DFT results

| Crystal | Symmetry | Case | Method | Remark | Result |
|---|---|---|---|---|---|
| SrCaS6 | C2 | holes | HSE06+SOC | - | S (900 K, doping 1e+18 cm⁻³) 607 uV/K; S (900 K, doping 1e+19 cm⁻³) 410 uV/K; S (900 K, doping 1e+20 cm⁻³) 219 uV/K; S (900 K, doping 1e+21 cm⁻³) 76 uV/K |
| Li2PO2N | Cmc21 | electrons | HSE06+SOC | - | S (900 K, doping 1e+18 cm⁻³) -575 uV/K; S (900 K, doping 1e+19 cm⁻³) -378 uV/K; S (900 K, doping 1e+20 cm⁻³) -194 uV/K; S (900 K, doping 1e+21 cm⁻³) -101 uV/K |
| RbNdTe2 | R-3m | holes | r²SCAN+SOC | - | S (900 K, doping 1e+18 cm⁻³) 576 uV/K; S (900 K, doping 1e+19 cm⁻³) 382 uV/K; S (900 K, doping 1e+20 cm⁻³) 200 uV/K; S (900 K, doping 1e+21 cm⁻³) 81 uV/K |
| BaSrGa₄O₈ | #44 | hole transport | r²SCAN+SOC | The holes are so heavy that they may hop rather than move in bands, which the calculation assumes | S (900 K, doping 1e+18 cm⁻³) 889 uV/K; S (900 K, doping 1e+19 cm⁻³) 691 uV/K; S (900 K, doping 1e+20 cm⁻³) 493 uV/K; S (900 K, doping 1e+21 cm⁻³) 296 uV/K |
| Y₂S₃ | #62 | hole transport | r²SCAN+SOC | The undoped crystal's own electrons and holes change the coefficient by 10 μV/K or more up to 10¹⁸ per cm³ at 900 K, and the second set's often at heavier doping and lower temperature too. Those values hang on the gap, and on giving electrons and holes the same relaxation time. r2SCAN usually makes a gap too narrow. HSE06 gives these bands a gap of 1.44 eV | S (900 K, doping 1e+18 cm⁻³) 557 uV/K; S (900 K, doping 1e+19 cm⁻³) 465 uV/K; S (900 K, doping 1e+20 cm⁻³) 273 uV/K; S (900 K, doping 1e+21 cm⁻³) 110 uV/K |
| Ba₂ZrSe₂S₂ | #139 | hole transport | HSE06+SOC | - | S (900 K, doping 1e+18 cm⁻³) 538 uV/K; S (900 K, doping 1e+19 cm⁻³) 533 uV/K; S (900 K, doping 1e+20 cm⁻³) 341 uV/K; S (900 K, doping 1e+21 cm⁻³) 160 uV/K |
| Sr₂BiVO₆ | #36 | hole transport | HSE06+SOC | - | S (900 K, doping 1e+18 cm⁻³) 769 uV/K; S (900 K, doping 1e+19 cm⁻³) 571 uV/K; S (900 K, doping 1e+20 cm⁻³) 372 uV/K; S (900 K, doping 1e+21 cm⁻³) 168 uV/K |
| delafossite AgInO₂ | - | CB electrons | HSE06+SOC | - | S (900 K, doping 1e+18 cm⁻³) -496 uV/K; S (900 K, doping 1e+19 cm⁻³) -300 uV/K; S (900 K, doping 1e+20 cm⁻³) -127 uV/K |
| Mg₃HgSe₄ | #31 | hole transport | r²SCAN+SOC | - | S (900 K, doping 1e+18 cm⁻³) 726 uV/K; S (900 K, doping 1e+19 cm⁻³) 528 uV/K; S (900 K, doping 1e+20 cm⁻³) 332 uV/K; S (900 K, doping 1e+21 cm⁻³) 150 uV/K |
| NaYO₂ | #15 | CB electrons | r²SCAN+SOC | - | S (900 K, doping 1e+18 cm⁻³) -728 uV/K; S (900 K, doping 1e+19 cm⁻³) -529 uV/K; S (900 K, doping 1e+20 cm⁻³) -333 uV/K; S (900 K, doping 1e+21 cm⁻³) -150 uV/K |
| K₃Y(BO₃)₂ | #58 | CB electrons | HSE06+SOC | - | S (900 K, doping 1e+18 cm⁻³) -564 uV/K; S (900 K, doping 1e+19 cm⁻³) -367 uV/K; S (900 K, doping 1e+20 cm⁻³) -180 uV/K |
| half-Heusler LiGaSi | - | CB electrons | HSE06+SOC | - | S (900 K, doping 1e+18 cm⁻³) 39 uV/K; S (900 K, doping 1e+19 cm⁻³) -306 uV/K; S (900 K, doping 1e+20 cm⁻³) -250 uV/K; S (900 K, doping 1e+21 cm⁻³) -122 uV/K |
| Ag₂SeO₃ | #14 | CB electrons | HSE06+SOC | - | S (900 K, doping 1e+18 cm⁻³) -628 uV/K; S (900 K, doping 1e+19 cm⁻³) -430 uV/K; S (900 K, doping 1e+20 cm⁻³) -237 uV/K; S (900 K, doping 1e+21 cm⁻³) -75 uV/K |
| La₂CoAlO₆ | #148 | CB electrons | HSE06+SOC | - | S (900 K, doping 1e+18 cm⁻³) -752 uV/K; S (900 K, doping 1e+19 cm⁻³) -553 uV/K; S (900 K, doping 1e+20 cm⁻³) -356 uV/K; S (900 K, doping 1e+21 cm⁻³) -168 uV/K |
| SrGaSbO₅ | #15 | hole transport | HSE06+SOC | - | S (900 K, doping 1e+18 cm⁻³) 798 uV/K; S (900 K, doping 1e+19 cm⁻³) 600 uV/K; S (900 K, doping 1e+20 cm⁻³) 401 uV/K; S (900 K, doping 1e+21 cm⁻³) 201 uV/K |
| Hf2FePdSb2 | I-42d | holes | r²SCAN+SOC | The undoped crystal's own electrons and holes change the coefficient by 10 μV/K or more up to 10¹⁹ per cm³ at 900 K, and the second set's often at heavier doping and lower temperature too. Those values hang on the gap, and on giving electrons and holes the same relaxation time. HSE06 gives these bands a gap of 1.20 eV | S (900 K, doping 1e+18 cm⁻³) 44 uV/K; S (900 K, doping 1e+19 cm⁻³) 574 uV/K; S (900 K, doping 1e+20 cm⁻³) 442 uV/K; S (900 K, doping 1e+21 cm⁻³) 247 uV/K |